Simulation summary

the gas-phase reaction HfBr(OMe)3 → HfBr(OMe)2 + OMe by a collision-limit estimate on PBE0-D3(BJ) (remark: not checked against measurements) → common logarithm of an upper bound on the high-pressure-limit rate constant in s⁻¹ at 200 °C -32.6, common logarithm of an upper bound on the high-pressure-limit rate constant in s⁻¹ at 300 °C -23.4, common logarithm of an upper bound on the high-pressure-limit rate constant in s⁻¹ at 400 °C -17.0
gas-phase reaction Al(allyl)Cl2 → AlCl2 + allyl by a collision-limit estimate on ωB97M(2)//PBE0-D3(BJ) (remark: not checked against measurements) → common logarithm of an upper bound on the high-pressure-limit rate constant in s⁻¹ at 200 °C -12.6, common logarithm of an upper bound on the high-pressure-limit rate constant in s⁻¹ at 300 °C -7.1, common logarithm of an upper bound on the high-pressure-limit rate constant in s⁻¹ at 400 °C -3.3
gas-phase reaction SnH3(OtBu) → SnH3 + OtBu by a collision-limit estimate on r2SCAN-D4//PBE0-D3(BJ) (remark: not checked against measurements) → common logarithm of an upper bound on the high-pressure-limit rate constant in s⁻¹ at 200 °C -15.1, common logarithm of an upper bound on the high-pressure-limit rate constant in s⁻¹ at 300 °C -9.3, common logarithm of an upper bound on the high-pressure-limit rate constant in s⁻¹ at 400 °C -5.2
gas-phase reaction SiCl3(NEt2) → SiCl2(NEt2) + Cl by a collision-limit estimate on ωB97M(2)//PBE0-D3(BJ) (remark: not checked against measurements) → common logarithm of an upper bound on the high-pressure-limit rate constant in s⁻¹ at 200 °C -34.0, common logarithm of an upper bound on the high-pressure-limit rate constant in s⁻¹ at 300 °C -25.0, common logarithm of an upper bound on the high-pressure-limit rate constant in s⁻¹ at 400 °C -18.7
the gas-phase reaction Cu(OtBu) → Cu + OtBu by a collision-limit estimate on ωB97M(2)//PBE0-D3(BJ) (remark: not checked against measurements) → common logarithm of an upper bound on the high-pressure-limit rate constant in s⁻¹ at 200 °C -13.5, common logarithm of an upper bound on the high-pressure-limit rate constant in s⁻¹ at 300 °C -8.3, common logarithm of an upper bound on the high-pressure-limit rate constant in s⁻¹ at 400 °C -4.6
the gas-phase reaction [CdCl2]2 → 2 CdCl2 by a collision-limit estimate on PBE0-D3(BJ) (remark: not checked against measurements) → common logarithm of an upper bound on the high-pressure-limit rate constant in s⁻¹ at 200 °C 6.5, common logarithm of an upper bound on the high-pressure-limit rate constant in s⁻¹ at 300 °C 8.2, common logarithm of an upper bound on the high-pressure-limit rate constant in s⁻¹ at 400 °C 9.4
the gas-phase reaction Cu(NMe2) → Cu + NMe2 by a collision-limit estimate on ωB97M-V//PBE0-D3(BJ) (remark: not checked against measurements) → common logarithm of an upper bound on the high-pressure-limit rate constant in s⁻¹ at 200 °C -3.8, common logarithm of an upper bound on the high-pressure-limit rate constant in s⁻¹ at 300 °C -0.3, common logarithm of an upper bound on the high-pressure-limit rate constant in s⁻¹ at 400 °C 2.2
gas-phase reaction BCl(OiPr)2 → B(OiPr)2 + Cl by a collision-limit estimate on PBE0-D3(BJ) (remark: not checked against measurements) → common logarithm of an upper bound on the high-pressure-limit rate constant in s⁻¹ at 200 °C -38.4, common logarithm of an upper bound on the high-pressure-limit rate constant in s⁻¹ at 300 °C -28.7, common logarithm of an upper bound on the high-pressure-limit rate constant in s⁻¹ at 400 °C -21.8
gas-phase reaction NbF4(NMe2) → NbF4 + NMe2 by a collision-limit estimate on PBE0-D3(BJ) (remark: not checked against measurements) → common logarithm of an upper bound on the high-pressure-limit rate constant in s⁻¹ at 200 °C -12.5, common logarithm of an upper bound on the high-pressure-limit rate constant in s⁻¹ at 300 °C -6.9, common logarithm of an upper bound on the high-pressure-limit rate constant in s⁻¹ at 400 °C -3.0
gas-phase reaction SbMe2Cl → SbMe2 + Cl by a collision-limit estimate on CCSD(T)//PBE0-D3(BJ) (remark: not checked against measurements) → common logarithm of an upper bound on the high-pressure-limit rate constant in s⁻¹ at 200 °C -20.9, common logarithm of an upper bound on the high-pressure-limit rate constant in s⁻¹ at 300 °C -14.4, common logarithm of an upper bound on the high-pressure-limit rate constant in s⁻¹ at 400 °C -9.8
gas-phase reaction Ge(NMe2)(OH)3 → Ge(NMe2)(OH)2 + OH by a collision-limit estimate on ωB97M-V//PBE0-D3(BJ) (remark: not checked against measurements) → common logarithm of an upper bound on the high-pressure-limit rate constant in s⁻¹ at 200 °C -28.9, common logarithm of an upper bound on the high-pressure-limit rate constant in s⁻¹ at 300 °C -20.7, common logarithm of an upper bound on the high-pressure-limit rate constant in s⁻¹ at 400 °C -15.0
gas-phase reaction TaCl4(NHiPr) → TaCl4 + NHiPr by a collision-limit estimate on ωB97M(2)//PBE0-D3(BJ) (remark: not checked against measurements) → common logarithm of an upper bound on the high-pressure-limit rate constant in s⁻¹ at 200 °C -18.7, common logarithm of an upper bound on the high-pressure-limit rate constant in s⁻¹ at 300 °C -12.0, common logarithm of an upper bound on the high-pressure-limit rate constant in s⁻¹ at 400 °C -7.2
the gas-phase reaction BaI2 → BaI + I by a collision-limit estimate on ωB97M(2)//PBE0-D3(BJ) (remark: not checked against measurements) → common logarithm of an upper bound on the high-pressure-limit rate constant in s⁻¹ at 200 °C -23.9, common logarithm of an upper bound on the high-pressure-limit rate constant in s⁻¹ at 300 °C -17.1, common logarithm of an upper bound on the high-pressure-limit rate constant in s⁻¹ at 400 °C -12.2
gas-phase reaction TiF4(thf) → TiF4 + THF, thf: tetrahydrofuran by a collision-limit estimate on ωB97M(2)//PBE0-D3(BJ) (remark: not checked against measurements) → common logarithm of an upper bound on the high-pressure-limit rate constant in s⁻¹ at 200 °C 10.1, common logarithm of an upper bound on the high-pressure-limit rate constant in s⁻¹ at 300 °C 11.5, common logarithm of an upper bound on the high-pressure-limit rate constant in s⁻¹ at 400 °C 12.4
gas-phase reaction Ge(OMe)4 → Ge(OMe)3 + OMe by a collision-limit estimate on CCSD(T)//PBE0-D3(BJ) (remark: not checked against measurements) → common logarithm of an upper bound on the high-pressure-limit rate constant in s⁻¹ at 200 °C -24.0, common logarithm of an upper bound on the high-pressure-limit rate constant in s⁻¹ at 300 °C -16.4, common logarithm of an upper bound on the high-pressure-limit rate constant in s⁻¹ at 400 °C -11.1
gas-phase reaction CoBr2 → CoBr + Br by a collision-limit estimate on PBE0-D3(BJ) (remark: not checked against measurements) → common logarithm of an upper bound on the high-pressure-limit rate constant in s⁻¹ at 200 °C -23.1, common logarithm of an upper bound on the high-pressure-limit rate constant in s⁻¹ at 300 °C -16.2, common logarithm of an upper bound on the high-pressure-limit rate constant in s⁻¹ at 400 °C -11.3
gas-phase reaction Mg(dmamp)2 → Mg(dmamp) + dmamp, dmamp: 1-dimethylamino-2-methyl-2-propoxo by a collision-limit estimate on CCSD(T)//PBE0-D3(BJ) (remark: not checked against measurements; the program warned about an electronic state) → common logarithm of an upper bound on the high-pressure-limit rate constant in s⁻¹ at 200 °C -34.4, common logarithm of an upper bound on the high-pressure-limit rate constant in s⁻¹ at 300 °C -24.5, common logarithm of an upper bound on the high-pressure-limit rate constant in s⁻¹ at 400 °C -17.6
gas-phase reaction [TaBr5]2 → 2 TaBr5 by a collision-limit estimate on r2SCAN-D4//PBE0-D3(BJ) (remark: not checked against measurements; at the collision or kT/h limit) → common logarithm of an upper bound on the high-pressure-limit rate constant in s⁻¹ at 200 °C 13.0, common logarithm of an upper bound on the high-pressure-limit rate constant in s⁻¹ at 300 °C 13.1
gas-phase reaction PFCl2 → PCl2 + F by a collision-limit estimate on PBE0-D3(BJ) (remark: not checked against measurements) → common logarithm of an upper bound on the high-pressure-limit rate constant in s⁻¹ at 200 °C -34.6, common logarithm of an upper bound on the high-pressure-limit rate constant in s⁻¹ at 300 °C -25.6, common logarithm of an upper bound on the high-pressure-limit rate constant in s⁻¹ at 400 °C -19.2
gas-phase reaction GaCpMe2 → GaMe2 + Cp by a collision-limit estimate on ωB97M-V//PBE0-D3(BJ) (remark: not checked against measurements) → common logarithm of an upper bound on the high-pressure-limit rate constant in s⁻¹ at 200 °C -11.9, common logarithm of an upper bound on the high-pressure-limit rate constant in s⁻¹ at 300 °C -6.4, common logarithm of an upper bound on the high-pressure-limit rate constant in s⁻¹ at 400 °C -2.6
gas-phase reaction CoCl2(OH2) → CoCl2 + H2O by a collision-limit estimate on ωB97M(2)//PBE0-D3(BJ) (remark: not checked against measurements) → common logarithm of an upper bound on the high-pressure-limit rate constant in s⁻¹ at 200 °C 8.7, common logarithm of an upper bound on the high-pressure-limit rate constant in s⁻¹ at 300 °C 9.9, common logarithm of an upper bound on the high-pressure-limit rate constant in s⁻¹ at 400 °C 10.7
gas-phase reaction [Y(NHtBu)3]2 → 2 Y(NHtBu)3 by a collision-limit estimate on ωB97M(2)//PBE0-D3(BJ) (remark: not checked against measurements) → common logarithm of an upper bound on the high-pressure-limit rate constant in s⁻¹ at 200 °C -8.4, common logarithm of an upper bound on the high-pressure-limit rate constant in s⁻¹ at 300 °C -3.4, common logarithm of an upper bound on the high-pressure-limit rate constant in s⁻¹ at 400 °C 0.0
the gas-phase reaction VCl4 → VCl3 + Cl by a collision-limit estimate on ωB97M-V//PBE0-D3(BJ) (remark: not checked against measurements; unsure, as CCSD(T) disagrees) → common logarithm of an upper bound on the high-pressure-limit rate constant in s⁻¹ at 200 °C -13.1, common logarithm of an upper bound on the high-pressure-limit rate constant in s⁻¹ at 300 °C -7.8, common logarithm of an upper bound on the high-pressure-limit rate constant in s⁻¹ at 400 °C -4.1
the gas-phase reaction YCp2(SiH3) → YCp2 + SiH3 by a collision-limit estimate on ωB97M-V//PBE0-D3(BJ) (remark: not checked against measurements) → common logarithm of an upper bound on the high-pressure-limit rate constant in s⁻¹ at 200 °C -14.0, common logarithm of an upper bound on the high-pressure-limit rate constant in s⁻¹ at 300 °C -8.5, common logarithm of an upper bound on the high-pressure-limit rate constant in s⁻¹ at 400 °C -4.6
gas-phase reaction ZrCl3I → ZrCl2I + Cl by a collision-limit estimate on CCSD(T)//PBE0-D3(BJ) (remark: not checked against measurements) → common logarithm of an upper bound on the high-pressure-limit rate constant in s⁻¹ at 200 °C -34.5, common logarithm of an upper bound on the high-pressure-limit rate constant in s⁻¹ at 300 °C -25.5, common logarithm of an upper bound on the high-pressure-limit rate constant in s⁻¹ at 400 °C -19.1
gas-phase reaction Ag(NH2) → Ag + NH2 by a collision-limit estimate on ωB97M-V//PBE0-D3(BJ) (remark: not checked against measurements) → common logarithm of an upper bound on the high-pressure-limit rate constant in s⁻¹ at 200 °C -5.1, common logarithm of an upper bound on the high-pressure-limit rate constant in s⁻¹ at 300 °C -1.5, common logarithm of an upper bound on the high-pressure-limit rate constant in s⁻¹ at 400 °C 1.0
gas-phase reaction InF3(thf) → InF3 + THF, thf: tetrahydrofuran by a collision-limit estimate on CCSD(T)//PBE0-D3(BJ) (remark: not checked against measurements) → common logarithm of an upper bound on the high-pressure-limit rate constant in s⁻¹ at 200 °C 3.3, common logarithm of an upper bound on the high-pressure-limit rate constant in s⁻¹ at 300 °C 5.8, common logarithm of an upper bound on the high-pressure-limit rate constant in s⁻¹ at 400 °C 7.5
gas-phase reaction WF5(OiPr) → WF5 + OiPr by a collision-limit estimate on ωB97M(2)//PBE0-D3(BJ) (remark: not checked against measurements) → common logarithm of an upper bound on the high-pressure-limit rate constant in s⁻¹ at 200 °C -24.0, common logarithm of an upper bound on the high-pressure-limit rate constant in s⁻¹ at 300 °C -16.3, common logarithm of an upper bound on the high-pressure-limit rate constant in s⁻¹ at 400 °C -10.9
the gas-phase reaction Sn(NMe2)3(OiPr) → Sn(NMe2)2(OiPr) + NMe2 by a collision-limit estimate on CCSD(T)//PBE0-D3(BJ) (remark: not checked against measurements) → common logarithm of an upper bound on the high-pressure-limit rate constant in s⁻¹ at 200 °C -6.9, common logarithm of an upper bound on the high-pressure-limit rate constant in s⁻¹ at 300 °C -2.1, common logarithm of an upper bound on the high-pressure-limit rate constant in s⁻¹ at 400 °C 1.2
gas-phase reaction Sb(NH2)3 → Sb(NH2)2 + NH2 by a collision-limit estimate on CCSD(T)//PBE0-D3(BJ) (remark: not checked against measurements) → common logarithm of an upper bound on the high-pressure-limit rate constant in s⁻¹ at 200 °C -13.1, common logarithm of an upper bound on the high-pressure-limit rate constant in s⁻¹ at 300 °C -7.6, common logarithm of an upper bound on the high-pressure-limit rate constant in s⁻¹ at 400 °C -3.8
gas-phase reaction [MoCl4]2 → 2 MoCl4 by a collision-limit estimate on PBE0-D3(BJ) (remark: not checked against measurements; a ground state's spin is unsure) → common logarithm of an upper bound on the high-pressure-limit rate constant in s⁻¹ at 200 °C 12.9
gas-phase reaction GeMe3(OSiMe3) → GeMe3 + OSiMe3 by a collision-limit estimate on PBE0-D3(BJ) (remark: not checked against measurements) → common logarithm of an upper bound on the high-pressure-limit rate constant in s⁻¹ at 200 °C -29.8, common logarithm of an upper bound on the high-pressure-limit rate constant in s⁻¹ at 300 °C -21.2, common logarithm of an upper bound on the high-pressure-limit rate constant in s⁻¹ at 400 °C -15.1